LAK on r2SCAN geometries run on amorphous GaZnO_x (Ga/Zn = 1/1), Zn atom (with a share of the trapped electrons; neighbours O at 1.92, 2.04 and 2.37 Å; nearest metal Ga at 2.51 Å; 3.38 Å from the defect) at interstitial H (charge -1; as a hydroxyl; nearest metals Zn at 2.5 Å, Ga at 2.5 Å, Zn at 2.5 Å, Ga at 2.6 Å and Ga at 3.0 Å) (remark: such values missed their lab check; a learned potential made the glass; metals trap two of the electrons; includes a lasting rearrangement of the glass) finished: ⁶⁷Zn quadrupolar coupling constant C_Q = 31.1 MHz, quadrupole asymmetry parameter η = 0.80
LAK on r2SCAN geometries run on amorphous InZnO_x (In/Zn = 1/3), Zn atom (bonded to 5 O; to 4 O without the defect; 2.58 Å from the defect) at interstitial H (charge -1; as a hydroxyl; nearest metals In at 2.4 Å, In at 2.5 Å, Zn at 2.6 Å, Zn at 2.8 Å and In at 3.0 Å) (remark: such values missed their lab check; a learned potential made the glass; it may ionize in a larger cell; metals trap two of the electrons, and in HSE06 such forms are almost never as stable as charge +1) finished: ⁶⁷Zn quadrupolar coupling constant C_Q = -22.6 MHz
r2SCAN run on amorphous InZnO_x (In/Zn = 1/5), Zn atom (bonded to 4 O; 3.75 Å from the defect) at interstitial H (charge +1; as a hydroxyl; nearest metals Zn at 2.4 Å, Zn at 2.4 Å, Zn at 2.6 Å, Zn at 2.6 Å and In at 2.7 Å) (remark: such values missed their lab check; a learned potential made the glass) finished: ⁶⁷Zn quadrupolar coupling constant C_Q = 10.1 MHz, quadrupole asymmetry parameter η = 0.73
r2SCAN run on amorphous GaZnO_x (Ga/Zn = 2/1), Zn atom (bonded to 4 O; to 3 O without the defect; 3.80 Å from the defect) at interstitial H (charge -1; as a hydroxyl; nearest metals Ga at 2.4 Å, Ga at 2.4 Å, Ga at 2.7 Å, Zn at 2.8 Å and Ga at 3.1 Å) (remark: such values missed their lab check; a learned potential made the glass; metals trap two of the electrons; includes a lasting rearrangement of the glass) finished: ⁶⁷Zn quadrupolar coupling constant C_Q = 19.7 MHz, quadrupole asymmetry parameter η = 0.35
HSE06 on r2SCAN geometries run on amorphous GaZnO_x (Ga/Zn = 1/2), Zn atom (bonded to 4 O; 2.76 Å from the defect) at interstitial H (charge -1; as a hydroxyl; nearest metals Ga at 2.3 Å, Zn at 2.4 Å, Ga at 2.6 Å, Ga at 2.7 Å and Zn at 2.8 Å) (remark: such values missed their lab check; a learned potential made the glass; it may ionize in a larger cell; metals trap two of the electrons, and in HSE06 such forms are almost never as stable as charge +1) finished: ⁶⁷Zn quadrupolar coupling constant C_Q = -7.2 MHz
r2SCAN run on amorphous indium gallium zinc oxide with an atomic ratio of In:Ga:Zn = 1:3:6, Zn atom (bonded to 4 O; 3.65 Å from the defect) at interstitial H (charge -1; as H on metal; nearest metals Zn at 1.7 Å, Zn at 1.8 Å, Zn at 1.9 Å, Zn at 2.4 Å and Ga at 3.1 Å) (remark: such values missed their lab check; a learned potential made the glass; usually not the lowest form at this charge; includes a lasting rearrangement of the glass) finished: ⁶⁷Zn quadrupolar coupling constant C_Q = 34.5 MHz, quadrupole asymmetry parameter η = 0.32
r2SCAN run on amorphous GaZnO_x (Ga/Zn = 1/5), Zn atom (bonded to 3 O; to 4 O without the defect; 2.29 Å from the defect) at an O vacancy (charge +2; the missing O was bonded to 1 Ga and 2 Zn; nearest metals Zn at 2.2 Å, Zn at 2.3 Å, Ga at 2.7 Å, Ga at 3.1 Å and Zn at 3.3 Å) (remark: such values missed their lab check; a learned potential made the glass; includes a lasting rearrangement of the glass) finished: ⁶⁷Zn quadrupolar coupling constant C_Q = 53.7 MHz, quadrupole asymmetry parameter η = 0.36